[rev-vdW-DF2] Na2In2S3Se (C2, no. 5): me* = 0.25 m₀
[r2SCAN meta-GGA] wurtzite CdS (P63mc, no. 186), +1% uniaxial strain along [0001]: strain energy per atom = 0.515 meV atom⁻¹, uniaxial tensile stress (negative in compression) = 0.654 GPa